Computed values

Q: What does WC give for monoclinic SnBa2SiS6 (C2, No. 5) (remark: doubtful: it includes the strain energy of another functional's geometry)?
A: The E_f is -1.21 eV atom⁻¹.

Q: What does HSE06 give for the (001) surface of SrRuPb2O6 (P21/c) (12.4 Å film)?
A: The calculated band-gap energy is 0.00 eV.

Q: What does r2SCAN+rVV10 give for monoclinic BiSn2AgNi3 (Cm, No. 8) (remark: doubtful: it includes the strain energy of another functional's geometry)?
A: The E_f is 0.01 eV atom⁻¹.

Q: What does r2SCAN give for orthorhombic GaSrP (010) (Pnma, No. 62) (9.1 Å thick film)?
A: The average nearest-neighbor distance is 2.595 Å, the height difference between the highest and lowest nuclei in the film is 7.055 Å and the closest atom–atom distance is 2.375 Å.

Q: What does r2SCAN+rVV10 give for the H_i⁰ defect in monoclinic Pb2LuSbO6 (C2/m, No. 12) (30 atoms per supercell) (remark: doubtful: the cell's symmetry or starting geometry may have kept it from a lower structure)?
A: The calculated widest gap in the density of states around EF is 1.329 eV and the calculated highest occupied to lowest unoccupied eigenvalue gap is 0.733 eV.

Task: estimate the PBEsol result for the Se_Ta defect in B-Ta2O5 (C2/c, No. 15) (1 of 12 replaced).
Answer: ΔE_sub 9.07 eV

Task: estimate the HSE06 result for the O_N defect (site 2 of 4) in tetragonal Zr4HfCN4 (I4mm, No. 107) (1 of 20 replaced).
Answer: near-Fermi-level density of states (DOS, window half-width ≈ 0.4 eV) 0.232 states/eV per atom

Q: What does LDA give for the V_Zn⁰ defect (site 2 of 2) in tetragonal Zn2CuAg (I-4m2, No. 119) (36 atoms per supercell)?
A: The near-Fermi-level density of states (DOS, window half-width ≈ 0.4 eV) is 0.246 states/eV per atom.

Task: estimate the PET-OMat-S (machine-learned potential) result for tetragonal Cu3Ir (P4/nmm, No. 129).
Answer: min. optical phonon freq. at Γ (imag. as negative) 60.91 1/cm

Task: estimate the HSE06 result for BaNi3Ga2 (P-1).
Answer: near-Fermi-level density of states (DOS, window half-width ≈ 0.4 eV) 0.440 states/eV per atom

Task: estimate the PBEsol result for monoclinic NiCo4Ru3Fe2 (Pm, No. 6).
Answer: E_f 0.16 eV atom⁻¹

Task: estimate the r2SCAN result for orthorhombic Gd2Te3 (Pnma, No. 62).
Answer: E_f -1.63 eV atom⁻¹